Calculated properties

We ran optB86b-vdW on the Nb-Ta-Mo compound NbTaMo₄ (space group P3m1) and found that its volume is 16.3 Å³ per atom.